orthorhombic Ba<sub>2</sub>SnTeSe<sub>5</sub> [Cmc2<sub>1</sub>] by r²SCAN+rVV10 -> DOS(E<sub>F</sub>) 0.12 per eV per atom
monoclinic Sc<sub>6</sub>Ge<sub>2</sub>SbS<sub>3</sub> [C2/m] by r2SCAN meta-GGA -> mean Sc Bader volume 11.3 Å3, mean Ge Bader volume 30.1 Å3, mean Sb Bader volume 34.0 Å3, mean S Bader volume 26.8 Å3
monoclinic C<sub>15</sub>H<sub>17</sub>Cl<sub>2</sub>NO [Cc] by HSE06 hybrid DFT -> calculated smallest direct gap 4.53 eV, calculated E<sub>g</sub>^SOC 4.53 eV
hexagonal SrSnGe [P6<sub>3</sub>/mmc] by r2SCAN meta-GGA -> Sn 5s orbital occupancy per atom 1.5, normalized first moment of the occupied Sn 5s projected density of states about E<sub>F</sub> -8.01 eV, Sn 5p orbital occupancy per atom 3.0, normalized first moment of the occupied Sn 5p projected density of states about E<sub>F</sub> -3.33 eV, Ge 4s orbital occupancy per atom 1.5, normalized first moment of the occupied Ge 4s projected density of states about E<sub>F</sub> -9.06 eV
orthorhombic Ca<sub>2</sub>CuSn<sub>6</sub> [Amm2] by r2SCAN meta-GGA -> principal component of the electric field gradient at the copper site -2.30 ×10²¹ V/m², asymmetry parameter of the electric field gradient at Cu 0.11, Cu quadrupolar coupling constant C<sub>Q</sub> (absolute value) 12.2 MHz, highest-frequency Cu NQR line 6.13 MHz
orthorhombic PtZn<sub>3</sub> [Pmmn] by r2SCAN meta-GGA -> bandwidth of hyperbolic dispersion 0.00 eV, interband ε<sub>2</sub> averaged over 800–2500 nm 37
orthorhombic Ti<sub>3</sub>MoRh [Cmcm] by r2SCAN meta-GGA -> plasma frequency ω<sub>p</sub> 2.94 eV, root-mean-square Fermi velocity 2.70 ×10⁵ m/s, interconnect figure of merit ρλ 17.4 ×10⁻¹⁶ Ω m², smallest principal plasma frequency 2.26 eV, plasma frequency along the direction where it is highest 3.24 eV, product of resistivity and electron mean free path along the most favourable axis 13.7 ×10⁻¹⁶ Ω m²
monoclinic Ba<sub>2</sub>Pd<sub>6</sub>GeBi [C2/m] by r2SCAN meta-GGA -> interband contribution to ε<sub>2</sub> at 3 eV 9.0, interband contribution to ε<sub>2</sub> at 5 eV 4.9
Ta2Nb8Rh [C2/m] by r2SCAN meta-GGA -> Ta 5d contribution to N(E<sub>F</sub>) in states per eV per Ta atom 0.95, Nb 4d contribution to N(E<sub>F</sub>) in states per eV per Nb atom 0.86, Rh 4d contribution to N(E<sub>F</sub>) in states per eV per Rh atom 0.31
monoclinic Ag<sub>2</sub>CdSnSe<sub>2</sub>S<sub>2</sub> [C2] by r²SCAN+rVV10 -> mean Ag Bader volume 22.8 Å3, mean Cd Bader volume 21.3 Å3, mean Sn Bader volume 20.2 Å3, mean Se Bader volume 32.0 Å3, mean S Bader volume 27.4 Å3
tetragonal Sr<sub>2</sub>Cu<sub>3</sub>InGe<sub>4</sub> [P-4m2] by r2SCAN meta-GGA -> ρλ product along the least favorable axis 40.0 ×10⁻¹⁶ Ω m²
monoclinic CsLiAs [C2/m] by r²SCAN+rVV10 shifted to the HSE06 gap -> static index of refraction (electronic only) 2.58, electronic contribution to the dielectric constant 6.65, 589 nm refractive index 3.10, long-wavelength birefringence 0.268, birefringence at 589 nm 0.333, lowest photon energy with direct absorption coefficient α<sub>dir</sub> ≥ 1 μm⁻¹ 1.82 eV